Simulation summary

ScTaO4 (space group I41md), on the lattice of IrTaO4 by evGW0@r²SCAN => calculated smallest direct gap 5.554 eV
RbLi2YCl6 (space group R-3, #148), pressurized to 4 GPa by SG4 => static dielectric constant 6.5
Ti2SiGe (space group Amm2, #38) by LAK => formation energy -0.59 eV per atom
Rb4AuBr3 (space group Cmmm, #65) by DFT (PBEsol) => volume 40.3 Å³ per atom